DFT results

ωB97M-V/SMD//B3LYP-D4 gives the second intermediate in the aqueous cleavage of the Si-B bond of SiF3-BH3⁻ (a cluster model of boron-doped silicon) by HF2⁻ (3 further explicit waters, etchant at 1 mol/L, associative path; at this point: adduct) (remark: continuum solvation is poor at so high a charge) a Si-B Wiberg bond order (bond to the leaving group) of 0.36, an intrinsic atomic orbital charge on the central Si of 1.98 e and an intrinsic atomic orbital charge on the leaving B of -0.31 e.